[rev-vdW-DF2] Rh in place of one Co atom 0.9 Å below the Co/Si-terminated CoSi(100) surface (remark: this method missed its lab check on pure metals): segregation energy (from the like site 4.3 Å deep, negative if this site is favored) = -0.42 eV
[r2SCAN] regular zinc-oxygen bond near the interface of amorphous Al2O3 on amorphous In3GaZn2O8, 0.6 Å into the amorphous In3GaZn2O8 from interface 2, total charge 0, reaction: Zn-O + H2 → Zn-H + H-O (remark: one path at one site in one model; may include a change elsewhere in the stack; the top is that of the reactants' approach, before the bond breaks; not checked against measurements): energy of the transition state relative to the neutral site alone and H2 in the gas = 1.79 eV
[HSE06 on r2SCAN+rVV10 geometries] zinc blende ZnO with Li on 8.33% of the cation sites and Al on 8.33% of the cation sites, stress-free, one quasi-random Zn40Li4Al4O48 cell (remark: not checked against measurements): energy relative to the wurtzite phase = 2.4 meV per formula unit
[r2SCAN+rVV10//rev-vdW-DF2] elementary step H2O2_ad → 2 OH_ad on Ir(111) with a Cl precoverage of 7.8 × 10¹⁴ atoms/cm², 1.03 nm² cell (remark: the same calculation in rev-vdW-DF2 missed its lab check on clean surfaces' barriers; the saddle has no imaginary mode on a rigid slab; the layer rearranges into a higher form than its reference, and a lower one may exist; the search may have missed a lower arrangement of the layer; the saddle is mainly another motion than the bond's breaking): energy of the transition state less that on the clean surface, both relative to the gas = 0.15 eV
[r2SCAN-D4//ωB97X-D3(BJ)] pre-reaction complex of the gas-phase ligand exchange WH3F3 + AlH3 → WH4F2 + AlH2F, singlet (remark: not checked against measurements): enthalpy at 298 K relative to the separated reactants = -114.8 kJ/mol
[PBEsol on HSE06 geometries] B1 magnesium oxide, palladium substituting for magnesium, charge -1, spin 1/2, about D4h symmetry: net spin on all the Mg atoms = 0.01 electrons, net spin on all the O atoms = 0.29 electrons, net spin on all the Pd atoms = 0.70 electrons
[r2SCAN+rVV10] otherwise H-terminated 3C-SiC(001)-(2×1) surface, reaction SiH2(g) + CH3* → CH2(SiH3)* (insertion in a surface bond) at a surface Si atom, a neighbouring Si bears H, 1.52 nm² cell: Si-C distance at the transition state (a bond that the reaction forms) = 2.31 Å, Si-H distance at the transition state (a bond that the reaction forms) = 1.51 Å, C-H distance at the transition state (a bond that the reaction breaks) = 1.54 Å, lower bound on the transition state's imaginary frequency = 1129 cm-1
[LAK with a full core hole on r2SCAN geometries] non-crystalline Ga-Zn oxide of metal composition Ga:Zn = 1:5, O atom (of a hydroxyl; neighbours Zn at 1.94 Å (which has 4 O), Zn at 2.01 Å (4 O), Zn at 2.10 Å (4 O); H at 0.994 Å; 0.99 Å from the defect) at interstitial H (charge +1; as a hydroxyl; nearest metals Zn at 2.5 Å, Ga at 2.5 Å, Zn at 2.5 Å, Zn at 2.6 Å and Zn at 2.7 Å), 1 eV broadening, energy scale calibrated to ZnO's measured peak (remark: such values missed their lab check; a learned potential made the glass): onset of the O K-edge absorption (where the cross-section reaches 0.25 Mb) = 533.59 eV, centroid of the O K-edge absorption (over 528 to 548 eV) = 539.83 eV, peak energy of the O K-edge absorption (1st of 3 peaks) = 535.5 eV, peak energy of the O K-edge absorption (2nd of 3 peaks) = 540.0 eV, peak energy of the O K-edge absorption (3rd of 3 peaks) = 546.4 eV